Calculated properties

Crystal & Space group & Case & Theory & γ$_{surf}$ [J/m^2] \\
\hline
tetragonal Co$_{6}$GeSi(001) surface & P4/mmm & - & DFT-r2SCAN & 2.17 \\
cubic Y$_{8}$Ni$_{8}$CuBi$_{7}$(110) surface & F$\bar{4}$3m & NSP calculation & DFT-r2SCAN & 1.15 \\
tetragonal TiAg$_{3}$(001) surface & P4/nmm & - & DFT-r2SCAN & 0.96 \\
In32GeP31 & P-43m & (211) surface & r2SCAN+rVV10 & 1.02 \\
triclinic AgTa$_{2}$F$_{12}$(101) surface & P$\bar{1}$ & - & r2SCAN+D4 & 0.15 \\
triclinic La$_{7}$Ag$_{8}$ScO$_{16}$(123) surface & P$\bar{1}$ & - & DFT-r2SCAN & 0.55 \\
orthorhombic calcium metatantalate(201) surface & - & - & DFT-r2SCAN & 1.00 \\
cubic Laves phase CaPt$_{2}$(211) surface & - & - & r2SCAN+rVV10 & 1.72 \\